compound & space group & functional & volume magnetization μ$_{0M}$ [T] & electron spin polarisation at ε$_F$ [%] & measured \\
\hline
Fe$_3$Co$_2$ & R$\bar{3}$m & DFT-r2SCAN & 2.47 & -38 & Co0.4Fe0.6 (alloy): saturation magnetisation 2.43 T (film, electrodeposited with boron reducer, annealed at 200 C) \\